{"compound": "NdTiNbO6", "space_group": "P21/c", "method": "r²SCANh", "static relative permittivity": 21.5, "experiment": "NdTiNbO6 (Pnma): static permittivity = 52 (ceramic, at 4.93 GHz)"}
{"compound": "(201) Sn4SbPTe4 surface", "space_group": "#12", "method": "DFT (r2SCAN)", "γ_surf [J/m^2]": 0.24}
{"compound": "Ge4O7F", "space_group": "#44", "method": "DFT (r2SCAN)", "mean atomic volume [Å^3/atom]": 10.0}
{"compound": "Cs2MgCd2Te4", "space_group": "#62", "system": "temperature: 300", "method": "Boltzmann equation in r²SCAN+rVV10", "average lattice thermal conductivity at room temperature from the Boltzmann transport equation with r2SCAN [W/(m K)]": 0.34, "lowest directional κL at room temperature (r2SCAN, phonon BTE) [W/(m K)]": 0.25, "lattice thermal conductivity anisotropy ratio κ_max/κ_min at room temperature (BTE, r2SCAN)": 1.68, "mode-averaged phonon linewidth normalized by frequency at room temperature in r2SCAN with van der Waals corrections [%]": 4.2, "relative coherence contribution to the lattice thermal conductivity at room temperature (dispersion-corrected r2SCAN) [%]": 33}
{"compound": "CsTlSn2S3", "space_group": "C2", "system": "(010) surface", "method": "r²SCAN+rVV10", "γ_surf [J/m^2]": 0.30}
{"compound": "HfTaCAs", "space_group": "P63mc", "method": "DFT (r2SCAN)", "mass density [g/cc]": 12.46, "E_hull (compound itself excluded from the hull) [meV atom⁻¹]": -2, "cohesive energy [eV per atom]": 7.13, "density of states at the Fermi energy [per eV per atom]": 0.155}
{"compound": "AlS3O9Cl3", "space_group": "P-3", "method": "hybrid DFT (HSE06)", "calculated Eg [eV]": 6.28}
{"compound": "ScCm7Mo6O30", "space_group": "R-3", "method": "r²SCAN+U", "mean atomic volume [Å^3/atom]": 13.5}
{"compound": "Y3O4Br", "space_group": "#63", "method": "DFT (r2SCAN)", "mass density [g/cc]": 5.39, "E_hull (compound itself excluded from the hull) [meV atom⁻¹]": 47, "cohesive energy [eV per atom]": 6.72}
{"compound": "K2CdSiSe4", "space_group": "Pca21", "method": "r²SCAN+rVV10", "formation energy per atom [eV per atom]": -1.01}
{"compound": "Sc8C3S5", "space_group": "#166", "method": "DFT (r2SCAN)", "calculated Eg [eV]": 0.00}
{"compound": "GaAl(H2S)BrCl5·H2O", "space_group": "#2", "method": "the Bethe-Salpeter equation (on r²SCAN's bands, from G0W0's gap)", "calculated excitation energy of the lowest bright exciton (using the G0W0 quasiparticle gap) [eV]": 5.46}
{"compound": "MnTiS2", "space_group": "#187", "method": "DFT (r2SCAN)", "maximum local magnetic moment [μ_B]": 4.10, "μ_0M_s [T]": 0.00, "absolute value of the spin polarization at EF [%]": 0.00, "ferromagnetic stabilization energy relative to the lowest competing magnetic order [meV per magnetic atom]": -88}
{"compound": "Ti5SnTe2", "space_group": "#140", "method": "r²SCAN+rVV10", "mass density [g/cc]": 6.92, "E_hull (compound itself excluded from the hull) [meV atom⁻¹]": 96, "cohesive energy [eV per atom]": 4.62, "density of states at the Fermi energy [per eV per atom]": 0.93}
{"compound": "Sr2NiO4", "space_group": "#227", "method": "Meep, on r²SCAN", "WGP ER (λ = 193 nm) [dB]": 5.7, "WGP transmittance at 193 nm [%]": 59}
{"compound": "(101) LiMgGa surface", "space_group": "#62", "method": "DFT (r2SCAN)", "γ_surf [J/m^2]": 0.66}